Simulation summary

crystal & space group & system & method & CBM depth below vacuum [eV] & measured \\
\hline
orthorhombic Rb$_{2}$MgHF$_{3}$(100) slab & Immm & 6.1 Å slab & HISS+SOC & 0.71 & - \\
ZnO & Pbca & (001) surface, 8.4 Å film & r2SCAN meta-GGA & 4.53 & ZnO (phase not stated): electron affinity 4.1 eV (from conduction band level) \\
Ba2InO3Br & P4/nmm & (100) surface, 6.4 Å film & r2SCAN meta-GGA & 2.85 & - \\
K$_{2}$CdSiTe$_{4}$ & - & slab cut parallel to the (100) plane, thickness: approx. 13 Å, indexing: ordered cell & HSE06 hybrid DFT & 3.73 & - \\
tetragonal ordered Mg$_{0.5}$Hg$_{0.5}$Te(110) slab & I$\bar{4}$2d & 13.7 Å slab & DFT-LDA & 4.29 & - \\
Cd2STe & Pmc21 & (010) surface, 15.0 Å film & MS1 & 4.25 & - \\
orthorhombic Cs$_{3}$H$_{2}$F(001) slab & Immm & 19.6 Å slab & HISS+SOC & 0.60 & - \\
trigonal RaCd$_{2}$Sb$_{2}$(10$\bar{1}$1) slab & P$\bar{3}$m1 & 11.1 Å slab & DFT (PBEsol) & 3.27 & - \\
rhombohedral Ca$_{2}$SCl$_{2}$ & R$\bar{3}$m & ultrathin sheet, 2 ML & sX-LDA & 3.32 & - \\
orthorhombic Bi$_{2}$SSe$_{2}$(010) slab & Pnma & 4.1 Å slab & r2SCAN meta-GGA & 4.25 & - \\
Al3GaInSb5(010) slab & Imm2 & 4.4 Å film & HSEsol & 3.70 & - \\
SbGaTe3 & P21/m & sheet, 2 layers & HSEsol & 4.46 & - \\